monoclinic Sr2Bi2O5 in P2_1/m, No. 11, bismuth vacancy (V_Bi), site 2e at 0.62 0.25 0.04 | HSE06 | transition level ε(+/3+) measured from the VBM 0.24 eV | transition level ε(+/3+) measured down from the CBM 2.97 eV | transition level ε(0/+) measured from the VBM 1.20 eV | donor ionization energy (0/+) 2.02 eV | acceptor ionization energy (-/0) 1.74 eV | transition level ε(-/0) measured down from the CBM 1.47 eV